Computed values

## a-InZnO (In:Zn = 5:1), O atom (neighbours In at 2.13 Å (which has 5 O), In at 2.21 Å (5 O), In at 2.22 Å (6 O), In at 2.23 Å (6 O)), defect-free, melt-quenched sample 7, broadened by 1 eV, energy scale aligned to the experimental peak of ZnO
r²SCAN with half a core hole results
remark: such values missed their lab check; a learned potential made the glass
O K-edge onset energy (σ = 0.25 Mb): 531.38 eV
normalized first moment of the O K-edge XAS spectrum over 528–548 eV: 538.41 eV
O K-edge NEXAFS peak position (1st of 2): 533.5 eV
energy of the 2nd of 2 maxima in the oxygen K-edge X-ray absorption spectrum: 539.0 eV

## α-Al2O3 (R-3c, no. 167), substitutional C impurity at the O site, net magnetization 0 μB (q = +6), 1 μB (q = +5), metastable geometry for q = +6
r2SCAN meta-GGA results
remark: it has rearranged away from the named sites; one charge is never the lowest (negative U); the same atoms are lower as another defect; an unsure charge correction
offset ΔQ of the potential energy curve minima for charge states +6 and +5: 2.01 amu^½ Å
ΔR_max between charge states +6 and +5: 0.31 angstrom